Simulation summary

Calculations on RuCr2Se4 (P-1) with DFT-r2SCAN yield a bulk over shear modulus of 1.49, a longitudinal sound speed of 3.50 km/s, a transverse sound speed of 2.09 km/s, a mean sound speed of 2.31 km/s, a Debye temperature of 250 K and a minimum lattice thermal conductivity of 0.57 W/(m K). Calculations on Y8PtP3Se4 (R-3m) with DFT-r2SCAN yield a unscreened plasma energy of free electrons of 1.99 eV, a lowest plasmon of 16.23 eV, a sunlight absorbed by an opaque piece of 61 %, a daylight through a 10 nm film of 65 %, a width of hyperbolic range of 0.00 eV and a mean interband ε2 from 800 to 2500 nm of 18. With DFT-r2SCAN, we obtain for ordered Mg4In0.5Ga2.5 (I-4) a mean Bader charge (Mg) of 1.45 e, a mean Bader charge (In) of -1.50 e and a mean Bader charge (Ga) of -2.02 e. With DFT-r2SCAN, we obtain for Au14InGe (Amm2) a resistivity times mean free path along worst axis of 16.0 ×10⁻¹⁶ Ω m². With DFT-r2SCAN, we obtain for ordered ScIn1.5Ga1.5 (Pmmm) a mean Bader charge (Sc) of 1.40 e, a mean Bader charge (In) of -0.36 e and a mean Bader charge (Ga) of -0.58 e. With DFT-r2SCAN, we obtain for Zn9Cu2Sc (I41/amd) a colour CIELAB (L*) of 81, a colour CIELAB (a*) of 3, a colour CIELAB (b*) of -2 and a colour CIELAB (C*) of 4. With DFT-r2SCAN, we obtain for GaIrSc (Pnma) a nearest neighbours (Ir–Ga) of 2.51 Å and a nearest neighbours (Sc–Ir) of 2.69 Å. Calculations on TlScSn2Cl8 (P-1) with r2SCAN+rVV10 yield a mean Bader basin volume (Tl) of 30.7 Å³, a mean Bader basin volume (Sc) of 9.6 Å³, a mean Bader basin volume (Sn) of 23.9 Å³ and a mean Bader basin volume (Cl) of 29.5 Å³. With GW (G0W0@r2SCAN), we obtain for Sr4HfO6 (R-3c) a calculated band gap of 6.00 eV. With r2SCAN+U, we obtain for ZnCuRb2F6 (Pmmm) an electrons per atom (filled shells, F 2p) of 5.8 and a band centre from the valence band top (filled shells, F 2p) of -2.84 eV. Calculations on KUSiO6H (P21) with DFT-r2SCAN yield a volume of 14.9 Å³/atom. Calculations on C12H8IN3 (P-1) with r2SCAN+rVV10 yield a mean Bader basin volume (C) of 11.0 Å³, a mean Bader basin volume (H) of 6.5 Å³, a mean Bader basin volume (N) of 15.2 Å³ and a mean Bader basin volume (I) of 29.2 Å³. With r2SCAN+U, we obtain for InMnO3 (P21/m) an electron density of states mass of 0.53 m_e, an effective density of conduction states at 300 K of 9.5e+18 per cm³, a distance to the next conduction band of its spin of 0.80 eV, a hole mass of 2.6 m_e, a hole density of states mass of 7.9 m_e and an effective density of valence states at 300 K of 5.6e+20 per cm³. With DFT-HSE06, we obtain for Bi2Ca2Ba2S (I4/mmm) a calculated band gap of 0.99 eV. With DFT-r2SCAN, we obtain for AuY2 (Pnma) a resistivity times mean free path along worst axis of 31.7 ×10⁻¹⁶ Ω m². Calculations on NbTi2Se6 (C2/m) with r2SCAN+rVV10 yield an elastic constant (C11) of 42.8 GPa, an elastic constant (C12) of 18.7 GPa, an elastic constant (C13) of 40.0 GPa, an elastic constant (C22) of 124 GPa, an elastic constant (C23) of 19.7 GPa and an elastic constant (C33) of 62.2 GPa.